Calculated properties

r²SCAN gives an In atom (bonded to 5 O; 3.99 Å from the defect) at an O vacancy holding two H (charge +2; as one H on metal and a hydroxyl; the missing O was bonded to 2 In and 2 Zn; nearest metals Zn at 1.9 Å, Zn at 2.0 Å, In at 2.3 Å, In at 2.7 Å and Ga at 3.5 Å) in amorphous InGaZnO4 of low density (5.24 g/cm³) (remark: such values missed their lab check, which had only other elements; a learned potential made the glass) a ¹¹⁵In nuclear quadrupole coupling constant (C_Q) of 282 MHz and an electric field gradient asymmetry parameter of 0.28. r²SCAN+rVV10 gives a 4-atom cluster of aluminum on an α-cristobalite SiO2(101) slab terminated with 4.9 single silanols nm⁻² (lowest form found, unreacted with the surface) (remark: this method missed its lab check; rests on an intact structure that is metastable against reacting with the surface) a binding energy per atom relative to isolated adatoms (positive = bound) of 1.20 eV, a formation energy per atom relative to the bulk metal of 1.82 eV, an average binding energy per atom of the supported cluster, free-atom reference (positive = bound) of 1.92 eV and an E_2 + E_2 − EN (adsorbed clusters, N the total number of atoms) of 2.57 eV.